1. In5GaP5As (P3m1), -2% biaxial strain in the (11-20) plane: GFN1-xTB (tight binding) mean atomic volume 25 A^3/atom